Simulation summary

According to DFT (PBE), fluorite-type SrCl₂ (Fm3̄m) (strained +1.5% in shear between [110] and [001]) has a nearest-neighbor distance averaged over all atoms of 3.035 Å, a minimum first-shell coordination distance d_min of Sr of 3.035 Å and a distance from strontium to the furthest atom in its first coordination sphere of 3.065 Å.

At the PBE+D3(BJ) level, LiInNCl (R3m) shows an E_f of -0.72 eV per atom.